Compound & Symmetry & System & Method & Result \\
\hline
hexagonal WO$_3$ & P6$_3$/mcm, #193 & N replacing O (next to 1 W), 1 in 18 & r2SCAN & cell length a 7.497 Å; c 7.507 Å; average nearest-neighbor distance at the doped site 1.863 Å; ΔV$_{atom}$/V$_{atom}$ 1.489 % \\
TaPO5 & P4/nmm & - & r2SCAN & cell length a 6.453 Å; c 3.998 Å \\